Computed values

2H-MoS₂, manganese in an interstitial position | r²SCAN+rVV10 with HSE06 band edges (remark: a lower state may be missing; a charge may not be stable; such peaks were too low in GaN) | peak emission energy E_em for hole capture at charge +1 (if radiative) 1.16 eV
short-circuited Ru(0001)/Pca2_1-Hf₀.₅Zr₀.₅O₂(111)/Ru(0001) heterostructure, 6 cation planes thick, ordered alloy, hcp Ru strained to fit the film, abrupt single-domain model, polarization counted from cubic fluorite, with 1/2 O added and 1/2 H added for each outermost cation at its top interface, polarized toward the top interface | RPBE on r²SCAN+rVV10 geometries (remark: not checked against measurements; the film became distorted at an interface; includes any change in the interface's reconstruction) | energy change from the stoichiometric interface (relative to O2 and H2 at 0 K, uncorrected) -2.44 eV per OH added
dissociation of adsorbed RuH(PF₃)₂ into adsorbed RuH(PF₃) and adsorbed PF₃ on the Ru/Si-terminated (110) surface of CsCl-type RuSi | rev-vdW-DF2 | Ru–P distance in the transition state, breaking bond 2.47 Å | ν_imag of the transition state (magnitude, slab frozen) 99 cm^-1 | net adsorbate charge at the transition state from Bader analysis -0.83 e | ZPVE correction to the forward barrier height -0.03 eV
electron-attachment-induced fragmentation of vapor-phase CrF₃ into CrF₂⁻ and neutral F | B2GP-PLYP-D3(BJ)//ωB97X-D3(BJ) (remark: not checked against measurements) | thermodynamic energy threshold E_thr at 0 K 2.91 eV
4H-SiC (P63mc) doped with indium to 1.0×10²¹ cm⁻³ (2.08% of the carbon sites), periodic array of neutral dopants, site beside 4 Si (hexagonal), at the undoped r2SCAN lattice, site symmetry 3m, no spin-orbit coupling | r2SCAN (remark: not checked against measurements; another form is close in energy, and other methods may prefer it) | doping-induced energy shift of the lowest sublevel of the split minority-spin conduction band minimum -0.147 eV | spectral weight, lowest split CBM level (minority spin) 23 % | ΔE_CBM (doped − undoped, 2nd-lowest sublevel, minority spin) 0.082 eV | CBM spectral weight in the second lowest of its split levels (minority spin) 69 %
aqueous conversion of [In(CH4N2S)(H2O)5]³⁺ (octahedral, singlet, ligand bound by 1 S) to [In(CH4N2S)(H2O)6]³⁺ (pentagonal bipyramidal, singlet, ligand bound by 1 S), balanced by liquid water; ligand, in any protonation state: thiourea | LC-ωPBE-D3(BJ)/SMD//B3LYP-D4 with no outer waters (remark: not checked against measurements) | standard ΔG at 25 °C 28.4 kJ/mol
reduced-density amorphous InGaZnO₄ (ρ = 5.24 g cm⁻³), O atom (bonded to 1 In, 1 Ga and 2 Zn; 2.81 Å from the defect) at an O vacancy holding one H (charge +1; as H on metal; the missing O was bonded to 1 In, 2 Ga and 1 Zn; nearest metals Ga at 2.0 Å, Ga at 2.0 Å, Zn at 2.1 Å, In at 2.4 Å and Zn at 3.7 Å) | r2SCAN (remark: such values missed their lab check; a learned potential made the glass; the structure isn't a minimum in HSE06) | ¹⁷O quadrupole coupling C_Q (eQV_zz/h) -3.29 MHz | electric-field-gradient (EFG) asymmetry η 0.24
rock-salt HfC [Fm-3m, no. 225], r2SCAN structure | r2SCAN | ⟨v_F⟩ 7.70 ×10⁵ m/s
P42/nmc tetragonal HfO₂:(Gd,F), Gd on 6.25% of cation sites, F on 3.12% of anion sites, stress-free, one quasi-random Hf30Gd2O62F2 cell | HSE06 (remark: the same calculation in r2SCAN+rVV10 missed its lab check; the tetragonal cell is distorted, and is tetragonal only on average) | ⟨ε^S⟩, static relative permittivity 30.5 | minimum principal static dielectric constant (clamped, constant strain) 18.5 | intermediate principal value of the clamped static dielectric tensor 33.4 | largest principal static dielectric constant at fixed strain 39.7
Mn(OH)₂⁺ + O + 2e⁻ channel in electron ionization of gaseous MnO(OH)₂ | ωB97M-V//ωB97X-D3(BJ) (remark: not checked against measurements; unsure, as CCSD(T) disagrees) | thermodynamic energy threshold E_thr at 0 K 12.13 eV
near-interfacial V_O defect containing 2 added H atoms, a-SiO₂ on a-InGaZnO₄, 0.3 Å into the amorphous SiO2 from interface 1 | TASK (remark: one site in one model; shallow levels aren't counted; the passivant doesn't stay bonded at the defect; its depth differs with its charge) | lowest-formation-energy charge state with the Fermi level at the valence band edge of amorphous InGaZnO₄ 4 e | q(E_F = E_CBM), a-InGaZnO₄ 2 e
pair of neutral F and Au atoms in vacuum, lowest electronic state found, the interaction energy over the bare nuclei's repulsion | scalar-relativistic r²SCAN (remark: not checked against measurements) | screening function Φ(R = 1.2 Å) 0.00275 | screening function Φ(R = 1.3 Å) 0.00152 | screening function Φ(R = 1.4 Å) 0.000696 | screening function Φ(R = 1.5 Å) 0.000152 | screening function Φ(R = 1.6 Å) -0.000194 | screening function Φ(R = 1.8 Å) -0.000527